{"formula": "Ca3GeO", "sg": "Imma", "case": "+2% uniaxial strain along [100]", "xc": "DFT (r2SCAN)", "E_strained − E_unstrained [meV/atom]": 3.181, "uniaxial stress σ (positive in tension) [GPa]": 2.414}
{"formula": "Pb₄GeS₂Se₃", "sg": "R3̄m", "case": "(112̄0)-plane biaxial strain: -1.5%", "xc": "DFT (r2SCAN)", "E_strained − E_unstrained [meV/atom]": 4.225, "⟨σ∥⟩ (tension positive) [GPa]": -1.720}
{"formula": "Zr₆RuRh", "sg": "I4/mmm", "case": "(001)-plane biaxial strain: -2.4%", "xc": "PET-MAD-S 1.6 (machine-learned potential)", "E_strained − E_unstrained [meV/atom]": 8.495, "⟨σ∥⟩ (tension positive) [GPa]": -2.584}
{"formula": "MoS₂", "sg": "P6̄m2", "case": "+3% (0001) biaxial strain, out-of-plane dimension fixed", "xc": "PET-OMat-S+D3(BJ) (machine-learned potential)", "E_strained − E_unstrained [meV/atom]": 25.37, "⟨σ∥⟩ (tension positive) [GPa]": 7.188}
{"formula": "Y₆NiGe₂", "sg": "P6̄2m", "case": "(101̄0)-plane biaxial strain: -1%", "xc": "PET-OMAD-S (machine-learned potential)", "E_strained − E_unstrained [meV/atom]": 1.383, "⟨σ∥⟩ (tension positive) [GPa]": -0.930}
{"formula": "Cd₃Mg₃S₂Se₄", "sg": "P3m1", "case": "-1% uniaxial strain parallel to [112̄0]", "xc": "PET-OMAD-S (machine-learned potential)", "E_strained − E_unstrained [meV/atom]": 0.331, "uniaxial stress σ (positive in tension) [GPa]": -0.406}
{"formula": "Ga₂Sc₃N₅", "sg": "C2/m", "case": "+3% (010) biaxial strain, out-of-plane dimension fixed", "xc": "PET-OMat-S (machine-learned potential)", "E_strained − E_unstrained [meV/atom]": 25.96, "⟨σ∥⟩ (tension positive) [GPa]": 11.60}
{"formula": "In3AlGaP2As3", "sg": "Pm", "case": "-2.4% uniaxial strain along [001]", "xc": "PET-OMAD-S (machine-learned potential)", "E_strained − E_unstrained [meV/atom]": 4.524, "uniaxial stress σ (positive in tension) [GPa]": -2.409}
{"formula": "K₂SrTa₂O₇", "sg": "I4/mmm", "case": "-2% uniaxial strain parallel to [110]", "xc": "PET-MAD-S 1.6 (machine-learned potential)", "E_strained − E_unstrained [meV/atom]": 3.674, "uniaxial stress σ (positive in tension) [GPa]": -4.097}
{"formula": "PbGe3O8", "sg": "C2/m", "case": "+1.6% uniaxial strain along [010]", "xc": "DFT-PBEsol", "E_strained − E_unstrained [meV/atom]": 2.492, "uniaxial stress σ (positive in tension) [GPa]": 4.803}
{"formula": "Hg₂Cd₃S₄Te", "sg": "R3m", "case": "(101̄0)-plane biaxial strain: +2.25%", "xc": "SOGGA", "E_strained − E_unstrained [meV/atom]": 5.399, "⟨σ∥⟩ (tension positive) [GPa]": 1.613}
{"formula": "N-Nb2O5", "sg": "C2/m", "case": "-3.6% biaxial strain in the (001) plane", "xc": "r²SCAN+rVV10", "E_strained − E_unstrained [meV/atom]": 42.52, "⟨σ∥⟩ (tension positive) [GPa]": -13.36}
{"formula": "hexagonal Mg₂Ni", "sg": "P6₂22", "case": "sheared by +0.75% between the [112̄0] and [11̄00] axes", "xc": "EAM (force field)", "E_strained − E_unstrained [meV/atom]": 0.060, "τ_shear [GPa]": 0.133}
{"formula": "Sr₄PdAu₃", "sg": "Pmm2", "case": "+0.75% uniaxial strain parallel to [001]", "xc": "DFT-PBEsol", "E_strained − E_unstrained [meV/atom]": 0.219, "uniaxial stress σ (positive in tension) [GPa]": 0.380}
{"formula": "SnGe₂SiSe₈", "sg": "P4̄", "case": "(100)-plane biaxial strain: +1%", "xc": "DFT-PBEsol", "E_strained − E_unstrained [meV/atom]": 0.716, "⟨σ∥⟩ (tension positive) [GPa]": 0.449}
{"formula": "Ag₅Au₂", "sg": "I4/mmm", "case": "(100)-plane biaxial strain: -2%", "xc": "hybrid DFT (HSE06)", "remark": "doubtful", "E_strained − E_unstrained [meV/atom]": 8.838}
{"formula": "CdHfF₆", "sg": "P4/mmm", "case": "(001)-plane biaxial strain: -1.5%", "xc": "DFT (r2SCAN)", "E_strained − E_unstrained [meV/atom]": 7.637, "⟨σ∥⟩ (tension positive) [GPa]": -3.822}
{"formula": "AgCd2GaSe4", "sg": "Cm", "case": "+1% biaxial strain in the (010) plane", "xc": "DFT-PBEsol", "E_strained − E_unstrained [meV/atom]": 1.045, "⟨σ∥⟩ (tension positive) [GPa]": 0.724}
{"formula": "CoPtNiSi3", "sg": "Pmm2", "case": "-3.6% uniaxial strain along [100]", "xc": "PET-OMat-S (machine-learned potential)", "remark": "doubtful: it relaxed to a cell whose proportions differ from the given one's by over 8%", "E_strained − E_unstrained [meV/atom]": 0.424, "uniaxial stress σ (positive in tension) [GPa]": -0.268}
{"formula": "SC16 GaAs", "case": "-4.5% uniaxial strain parallel to [111]", "xc": "DFT (r2SCAN)", "E_strained − E_unstrained [meV/atom]": 17.12, "uniaxial stress σ (positive in tension) [GPa]": -5.845}
{"formula": "InGaN₂", "sg": "R3m", "case": "sheared by +3.6% between the [112̄0] and [11̄00] axes", "xc": "GFN1-xTB (tight binding)", "E_strained − E_unstrained [meV/atom]": 2.475, "τ_shear [GPa]": 1.486}
{"formula": "Mo₃RuCN", "sg": "Imm2", "case": "+0.5% uniaxial strain parallel to [100]", "xc": "DFT-PBEsol", "E_strained − E_unstrained [meV/atom]": 0.434, "uniaxial stress σ (positive in tension) [GPa]": 2.559}
{"formula": "IrIn₂", "sg": "Fddd", "case": "(001)-plane biaxial strain: +1.5%", "xc": "PET-MAD-S 1.6 (machine-learned potential)", "E_strained − E_unstrained [meV/atom]": 5.753, "⟨σ∥⟩ (tension positive) [GPa]": 3.004}
{"formula": "TaCo6Cu", "sg": "P4/mmm", "case": "+3% uniaxial strain along [001], other dimensions held", "xc": "DFT-PBEsol", "remark": "doubtful", "E_strained − E_unstrained [meV/atom]": 9.371}
{"formula": "LaNiO₃", "sg": "R3̄c", "case": "+1.2% uniaxial strain parallel to [11̄00]", "xc": "DFT-PBEsol", "E_strained − E_unstrained [meV/atom]": -0.020, "uniaxial stress σ (positive in tension) [GPa]": 1.194}
{"formula": "FePd₄Ni₄", "sg": "I4/mmm", "case": "+3% (110) biaxial strain, out-of-plane dimension fixed", "xc": "EAM (force field)", "E_strained − E_unstrained [meV/atom]": 22.68, "⟨σ∥⟩ (tension positive) [GPa]": 8.877}
{"formula": "W₃MoO₁₂", "sg": "Pmm2", "case": "(010)-plane biaxial strain: +0.5%", "xc": "DFT (r2SCAN)", "E_strained − E_unstrained [meV/atom]": 0.374, "⟨σ∥⟩ (tension positive) [GPa]": 1.127}
{"formula": "Fe₄PtPd", "sg": "F4̄3m", "case": "-1% uniaxial strain parallel to [001]", "xc": "MACE-MPA-0 (machine-learned potential)", "E_strained − E_unstrained [meV/atom]": 0.735, "uniaxial stress σ (positive in tension) [GPa]": -1.808}
{"formula": "Hf₄SnS₄Se₆", "sg": "P3m1", "case": "+3% uniaxial strain parallel to [11̄00]", "xc": "r²SCAN+rVV10", "E_strained − E_unstrained [meV/atom]": 8.194, "uniaxial stress σ (positive in tension) [GPa]": 3.637}
{"formula": "UCu₂Si₂", "sg": "P4/nmm", "case": "(100)-plane biaxial strain: +1%", "xc": "SevenNet-l3i5 (machine-learned potential)", "E_strained − E_unstrained [meV/atom]": 1.811, "⟨σ∥⟩ (tension positive) [GPa]": 1.853}
{"formula": "MgAg₂TeSe₄", "sg": "Imma", "case": "+1% (010) biaxial strain, out-of-plane dimension fixed", "xc": "SevenNet-0 (machine-learned potential)", "E_strained − E_unstrained [meV/atom]": 1.570, "⟨σ∥⟩ (tension positive) [GPa]": 1.059}
{"formula": "beta-CuCNS", "sg": "R3m", "case": "(101̄0)-plane biaxial strain: -3%", "xc": "WC", "E_strained − E_unstrained [meV/atom]": 12.86, "⟨σ∥⟩ (tension positive) [GPa]": -3.990}